According to r²SCAN shifted to the HSE06 gap, Mg$_{2}$(SO$_{3}$)(SO$_{4}$) (P-1) has a n (λ = 589 nm, E at 26° to b) of 1.56, a n(589 nm) at 23° from c of 1.63 and a n (λ = 589 nm, E at 28° to a) of 1.65. At the r²SCAN shifted to the HSE06 gap level, YTiO3F (C2/m) shows a n(589 nm) at 44° from c of 1.91, a b-axis refractive index at 589 nm of 1.96 and a n (λ = 589 nm, E at 28° to a) of 1.96. According to r²SCAN+rVV10 shifted to the HSE06 gap, CsNaO (P4/nmm) has a refractive index at 589 nm (E ⊥ c) of 1.95 and a real part of the refractive index for E ∥ c at 589 nm of 1.97. At the r²SCAN+U+rVV10 shifted to the HSE06 gap level, CsMnScCl$_{6}$ (P312) shows a refractive index at 589 nm (E ⊥ c) of 1.70 and a real part of the refractive index for E ∥ c at 589 nm of 1.69.